DFT results

Formula & Case & Method & Remark & per-cell gain in infrared absorption intensity, given as that of one equally tall line [km/mol] \\
\hline
alpha-cristobalite SiO2 (101) surface carrying 4.9 × 10¹⁴ single silanols/cm² & gain peak (mostly the rock of CH3 bonded to N) in the infrared difference spectrum (after less before, reacting groups only, field normal to the surface, 20 cm-1 line width) of the step O-H* + Hf(NEtMe)4 → O-Hf(NEtMe)3* + HNEtMe, 1.6 nm² cell & r2SCAN+rVV10 & not checked against measurements; the product may have lower forms & 18 \\
(001) face of silicon (2×1 structure, rest of the surface covered with H) & gain peak (mostly the Si-H stretch of SiH2 bonded to C and Ge) in the infrared difference spectrum (after less before, reacting groups only, field normal to the surface, 20 cm-1 line width) of the step SiH3CH3(g) → SiH2CH3* + H* (at the two atoms of one dimer (bare Ge and bare Ge)), 2.4 nm² cell & r2SCAN+rVV10 & not checked against measurements; this method's intensities are noisy on Si and Ge, and weak ones by twofold or more; the product may have lower forms & 33 \\